DFT results

HSE06+D3(BJ) predicts that a neutral vacancy on the Te sublattice (V_{Te}) (site 1 of 2) in Hf3SSe3Te2 (P3m1) (36-site supercell, all Δμ = 0 relative to the elemental phases) (remark: doubtful: it includes the strain energy of another functional's geometry) has an energy of formation of 3.73 eV.
DFT-PBEsol predicts that a neutral vacancy on the Pt sublattice (V_{Pt}) (6-fold site) in Sr2CaPt8Pd (C2/m) (cell size N_atoms = 36) has an electronic DOS in a window of about ±0.4 eV centered on the Fermi energy of 0.590 states/eV per atom.